First-principles data

As measured, BrCu (F-43m) has a density of 5.132 g/cm³ (γ, 289 K, pycnometry) and a cohesive energy of 557 kJ/mol (heats of formation).
Task: estimate the r2SCAN+rVV10 result for gamma-BrCu (F-43m).
Answer: theoretical density 5.38 g cm⁻³ and energy of cohesion 3.11 eV/atom

Q: What does r2SCANh give for AgISe2Sn2 (R3m)?
A: The calculated VBM–CBM gap is 1.52 eV.

Task: estimate the r2SCAN meta-GGA result for Li5MgSe (P4/mmm).
Answer: formation energy per atom -0.54 eV/atom

Q: What does r2SCAN meta-GGA give for BaBr3ClPb (Pmn21)?
A: The theoretical density is 5.46 g cm⁻³, the energy above the convex hull of competing phases is 20 meV atom⁻¹ and the energy of cohesion is 3.60 eV/atom.

Task: estimate the r2SCAN meta-GGA result for TlHgBr3 (Pnma).
Answer: high-frequency dielectric constant 5.04

Task: estimate the HSE06 hybrid DFT result for Mg3PS3Sc (P4/mmm).
Answer: magnetization M 0.00 μB/atom

Task: estimate the r2SCAN+rVV10 result for ILa2P (R-3m).
Answer: calculated VBM–CBM gap 0.00 eV

Task: estimate the r2SCAN meta-GGA result for GeN6Th2W (R3).
Answer: theoretical density 10.90 g cm⁻³ and energy of cohesion 6.31 eV/atom

Task: estimate the r2SCAN meta-GGA result for Ir2LiZr (P63/mmc).
Answer: theoretical density 12.26 g cm⁻³, energy of cohesion 5.83 eV/atom and density of states at the Fermi level 1.10 per eV per atom

Task: estimate the r2SCAN+rVV10 result for NaLaHgSe3 (R3m).
Answer: theoretical density 5.82 g cm⁻³, energy above the convex hull of competing phases 48 meV atom⁻¹ and energy of cohesion 3.75 eV/atom

Q: What does r2SCAN+rVV10 give for HfPd2Te2 (I-42d)?
A: The theoretical density is 8.80 g cm⁻³, the energy above the convex hull of competing phases is 75 meV atom⁻¹ and the energy of cohesion is 4.80 eV/atom.

Task: estimate the r2SCAN+rVV10, averaged at 300 K result for chalcopyrite As2CdSi.
Answer: average hole effective mass 0.29 m_0

Q: What does r2SCAN+D4 give for HfSe2 (R-3m)?
A: The magnetization M is 0.00 μB/atom.

Task: estimate the GGA-PBEsol result for Be3GeNi4 (P4/mmm).
Answer: theoretical density 7.26 g cm⁻³ and density of states at the Fermi level 0.55 per eV per atom

Task: estimate the r2SCAN meta-GGA result for B2F2O3Pb (P31m).
Answer: calculated VBM–CBM gap 5.87 eV

Task: estimate the GGA-PBEsol result for KO2Ti (R-3m).
Answer: theoretical density 4.11 g cm⁻³ and density of states at the Fermi level 0.56 per eV per atom

Q: What does r2SCAN meta-GGA give for O12Rb2TeW3 (P31c)?
A: The magnetization M is 0.00 μB/atom.

Task: estimate the r2SCAN+rVV10 result for Ag2Cl3K (Immm).
Answer: average volume per atom 24.4 Å³/atom

Task: estimate the GGA-PBEsol result for Ba2Pd4SSb2 (P-3m1).
Answer: average volume per atom 23.7 Å³/atom

Q: What does r2SCAN meta-GGA give for Cl3Na4PZn (P63/mmc)?
A: The magnetization M is 0.00 μB/atom.

Task: estimate the r2SCAN meta-GGA result for HHg2LiPt3 (P4/mmm).
Answer: theoretical density 16.48 g cm⁻³, energy of cohesion 3.32 eV/atom and density of states at the Fermi level 0.263 per eV per atom

Task: estimate the r2SCAN+rVV10 result for HfLaN2 (R-3m).
Answer: formation energy per atom -1.86 eV/atom

Experimentally, AlH4Li (monoclinic, P21/c) has a density of 0.917 g/cm³.
Q: What does r2SCAN meta-GGA give for AlH4Li (P21/c)?
A: The theoretical density is 1.24 g cm⁻³, the energy above the convex hull of competing phases is -8 meV atom⁻¹ and the energy of cohesion is 2.65 eV/atom.

Task: estimate the r2SCAN+rVV10 result for CNScTa (P4/nmm) (wavelength: 633, thickness: 10).
Answer: minimum ħω_p over polarizations 1.17 eV, reflectance (633 nm) 41 %, −ε1/ε2 at 633 nm 0.25, L* 66, CIE a* 0.00 and CIELAB yellow-blue coordinate b* 9